Simulation summary

TiRh2Si (space group Fmmm) was studied in LDA (VWN), where its calculated band gap equals 0.0 eV.